crystal, space group, case, functional, result
intermetallic ZrTiPdIn, P4mm, "neutral vacant In site (VIn), 32-atom simulation cell", r2SCAN, average DOS within approximately ±0.4 eV of the Fermi level 1.087 states/eV per atom
intermetallic FePd2Ni, P2/m, "neutral Ni on the Pd site (NiPd) (next to 2 Fe, 4 Ni and 6 Pd), 32-atom simulation cell", r2SCAN+rVV10, average DOS within approximately ±0.4 eV of the Fermi level 0.795 states/eV per atom; DOS spin polarization near EF -61.95 %; total spin magnetic moment of the cell 36.69 Bohr magnetons; maximum site-projected spin moment 3.285 Bohr magnetons